DFT results

FeCH3PO3·H2O in #4 | r2SCAN+rVV10 | band gap pressure coefficient: -16.0 meV/GPa | computed volumetric deformation potential of the energy gap: 0.31 eV | computed change in the smallest direct energy gap per unit volumetric strain: 0.40 eV | d ln μ/d ln V of the magnetic moment μ: 0.01 | modulus of hydrostatic compression: 19.5 GPa
calcium iron tin fluoride (CaFeSnF6) in #102 | r2SCAN+U | mean Bader basin volume V_Bader of Ca: 11.9 Å^3 | mean Bader basin volume V_Bader of Fe: 10.6 Å^3 | mean Bader basin volume V_Bader of Sn: 20.6 Å^3 | mean Bader basin volume V_Bader of F: 16.4 Å^3
intermetallic Nb2CuZn in #123 | DFT-r2SCAN | plasma energy ħω_p: 6.03 eV | rms Fermi velocity ⟨v_F²⟩^(1/2): 6.08 ×10⁵ m/s | interconnect figure of merit ρλ: 8.72 ×10⁻¹⁶ Ω m² | ω_p,min: 4.37 eV | maximum plasma frequency: 6.71 eV | product of resistivity and electron mean free path along the most favourable axis: 6.95 ×10⁻¹⁶ Ω m²
CaRhAs2 in P4/nmm | DFT-r2SCAN | real part of the dielectric function at 633 nm: 0.39 | optical dielectric constant (imaginary part, 633 nm): 10
Hg1 I1 In1 Te1 in #156 | r2SCAN+rVV10 | formation energy per atom: -0.37 eV atom⁻¹
rubidium potassium silver antimonide (Rb3KAg2Sb2) in #6 | r2SCAN+rVV10 | elastic modulus c44: 14.8 GPa | elastic modulus c55: 12.4 GPa | elastic modulus c66: 9.4 GPa | elastic modulus c15: -3.7 GPa | elastic modulus c25: 5.5 GPa | elastic modulus c35: 1.8 GPa
intermetallic Sc6FeBi2 in #189 | DFT-r2SCAN | shear elastic modulus: 43.1 GPa | elastic modulus: 107 GPa | Poisson's ratio (μ): 0.24 | D_calc: 5.94 g/cc | modulus of hydrostatic compression: 68.7 GPa | universal anisotropic index: 0.35
Ag1 Ga1 Ge1 Te4 in #82 | r2SCAN+rVV10 | atomic volume: 30.8 Å3/atom